crystal	space group	case	method	remark	result
MnCrLa2S6	Fm-3m	-	MACE-MPA-0 (machine-learned potential)	without LO-TO splitting	top optical phonon 339 cm⁻¹
ordered Al0.6In0.4N	R-3m	-	PET-OMat-S (machine-learned potential)	-	volume 10 Å³ per atom
SnAu4Mg	F-43m	-	SevenNet-0 (machine-learned potential)	-	volume 21 Å³ per atom
Cr4PbO9	P2/c	-	PBE+U	-	net moment 0.7 μB per atom
BiAgCs2Sb2	P-4m2	-	RPBE	-	volume 43 Å³ per atom
TaW3O8	Pmmm	-1.5% biaxial strain in the (100) plane	DFT (PBEsol)	-	volume 11 Å³ per atom
Mo3WS7Se	P3m1	+1% biaxial strain in the (0001) plane	LDA (VWN)	-	theoretical band gap 0.4 eV
AgInO	P4/mmm	-	DFT (PBEsol)	without LO-TO splitting	top optical phonon 357 cm⁻¹
ordered In1.5Ga0.5O3	R-3	R-3 order with 50% unlike pairs	SevenNet-0+D3(BJ) (machine-learned potential)	-	energy of formation -1.7 eV per atom
Sn2SbVO6	Amm2	-	DFT (PBE)	-	theoretical band gap 1.2 eV
ordered PdSi0.25Ge0.75	Pm	-	r2SCAN meta-GGA	doubtful: it includes the strain energy of another functional's geometry	energy of formation -0.4 eV per atom
ordered Mg0.75Zn0.25O	C2/m	C2/m order with 42% unlike pairs	HSE06 hybrid DFT	-	theoretical band gap 4.8 eV
Zr2LaNaO6	I-42m	+1% biaxial strain in the (001) plane	DFT (PBEsol)	-	theoretical smallest direct gap 3.536 eV
GaV2Nb2C3	P6_3/mmc	-	DFT (PBE)	-	lattice constant a 3.041 Å; lattice constant c 23.56 Å
Ta3NbV2N6	P321	-0.8% biaxial strain in the (0001) plane	DFT (PBEsol)	-	strain normal to the (0001) plane 0.388 %
CSi2	Cm	-	PET-MAD-S 1.6 (machine-learned potential)	-	energy of formation 0.2 eV per atom